PET-MAD-S 1.6+D3(BJ) (machine-learned potential) run on WMoSe2Te2 [P3m1], +2.25% biaxial strain in the (0001) plane finished: E_strained − E_unstrained = 11.73 meV/atom, ⟨σ∥⟩ (tension positive) = 3.564 GPa
rev-vdW-DF2 run on trigonal AlGa3N3Sb [P3m1], ε_biax = +3% in the (0001) plane, all other strains zero finished: E_strained − E_unstrained = 23.49 meV/atom, ⟨σ∥⟩ (tension positive) = 7.780 GPa
PBE+D3(BJ) run on monoclinic GaIn2Se3 [C2/m], (001) plane strained biaxially by -3% finished: E_strained − E_unstrained = 9.051 meV/atom, ⟨σ∥⟩ (tension positive) = -1.905 GPa
PET-OMat-S (machine-learned potential) run on hexagonal PtMo [P-6m2], (0001) plane strained biaxially by -3% finished: E_strained − E_unstrained = 35.79 meV/atom, ⟨σ∥⟩ (tension positive) = -13.24 GPa
MACE-MPA-0 (machine-learned potential) run on orthorhombic Sn4AuPdSb4 [C222], [010] axis strained by +2.4%, remaining dimensions unchanged finished: E_strained − E_unstrained = 3.282 meV/atom, tension-positive uniaxial stress = 1.622 GPa
PBEsol+D3 run on ferroelectric sodium nitrite, -1% uniaxial deformation along [010] finished: E_strained − E_unstrained = 0.235 meV/atom, tension-positive uniaxial stress = -0.530 GPa
PET-OMat-S (machine-learned potential) run on monoclinic Sn4CuAu3 [P2/m], -1.5% uniaxial deformation along [001] finished: E_strained − E_unstrained = 0.807 meV/atom, tension-positive uniaxial stress = -0.745 GPa
Tersoff (force field) run on cubic carbon [Fd-3m], [001] axis strained by +4.5%, remaining dimensions unchanged finished: E_strained − E_unstrained = 36.61 meV/atom, tension-positive uniaxial stress = 44.81 GPa
PET-OMat-S+D3(BJ) (machine-learned potential) run on monoclinic Mo4Se7Te [Cm], [001] axis strained by +2%, remaining dimensions unchanged finished: E_strained − E_unstrained = 4.201 meV/atom, tension-positive uniaxial stress = 3.184 GPa
PET-OMat-S+D3(BJ) (machine-learned potential) run on rhombohedral Cs6OCl4 [R-3c], (0001) plane strained biaxially by +2% finished: E_strained − E_unstrained = 2.195 meV/atom, ⟨σ∥⟩ (tension positive) = 0.428 GPa
PBEsol run on cadmium(II) chloride, sheet, uniaxially strained in-plane by +3%, normal to a shortest lattice vector, remaining dimensions unchanged finished: E_strained − E_unstrained = 2.619 meV/atom, in-plane uniaxial stress (+ tensile, − compressive) = 0.866 N/m
PBE+D3(BJ) run on hexagonal AgK5Se3 [P-62m], (0001) plane strained biaxially by +1.5% finished: E_strained − E_unstrained = 2.713 meV/atom, ⟨σ∥⟩ (tension positive) = 0.788 GPa
PBE+D3(BJ) run on InGaSeTe [R3m], +0.5% biaxial strain in the (0001) plane finished: E_strained − E_unstrained = 0.277 meV/atom, ⟨σ∥⟩ (tension positive) = 0.359 GPa
PET-MAD-S 1.6 (machine-learned potential) run on monoclinic AuCoSe4 [P21/c], (001) plane strained biaxially by -1% finished: E_strained − E_unstrained = 1.837 meV/atom, ⟨σ∥⟩ (tension positive) = -1.514 GPa
PET-OMat-S (machine-learned potential) run on orthorhombic HgCsSbSe3 [Cmc21], ε_biax = +2% in the (100) plane, all other strains zero finished: E_strained − E_unstrained = 2.376 meV/atom, ⟨σ∥⟩ (tension positive) = 0.528 GPa
MACE-MPA-0 (machine-learned potential) run on Fe2O3 [R-3c], -4.5% biaxial strain in the (0001) plane finished: E_strained − E_unstrained = 40.31 meV/atom, ⟨σ∥⟩ (tension positive) = -13.24 GPa
MACE-MPA-0 (machine-learned potential) run on monoclinic Cu2Co3 [C2/m], (100) plane strained biaxially by +1.6% finished: E_strained − E_unstrained = 3.787 meV/atom, ⟨σ∥⟩ (tension positive) = 3.193 GPa
PET-OMat-S (machine-learned potential) run on tetragonal Ni6FeMn [P4/mmm], (100) plane strained biaxially by +1.5% finished: E_strained − E_unstrained = 3.349 meV/atom, ⟨σ∥⟩ (tension positive) = 3.106 GPa
EAM (force field) run on B2 cobalt monoaluminide [Pm-3m], +1% uniaxial deformation along [111] finished: E_strained − E_unstrained = 1.013 meV/atom, tension-positive uniaxial stress = 2.925 GPa
PET-OMAD-S (machine-learned potential) run on Hg2Zn2SeTe3 [Pm], +2% biaxial strain in the (001) plane finished: E_strained − E_unstrained = 5.916 meV/atom, ⟨σ∥⟩ (tension positive) = 1.567 GPa
revPBE run on orthorhombic ZnNa2Ge [Cmcm], strained +1.2% in shear between [010] and [100] finished: E_strained − E_unstrained = 0.131 meV/atom, shear stress component = 0.137 GPa
PBE run on tetragonal indium(II) sulfide [I4/mcm], -0.75% uniaxial deformation along [001] finished: E_strained − E_unstrained = 0.401 meV/atom, tension-positive uniaxial stress = -0.576 GPa
AM05 run on Cu3N [Pm-3m], -1.2% uniaxial strain along [001] finished: E_strained − E_unstrained = 1.540 meV/atom, tension-positive uniaxial stress = -3.215 GPa
SevenNet-l3i5 (machine-learned potential) run on tetragonal GaPb2SbO6 [P4/mmm], +2.25% uniaxial deformation along [110] finished: E_strained − E_unstrained = 4.535 meV/atom, tension-positive uniaxial stress = 4.943 GPa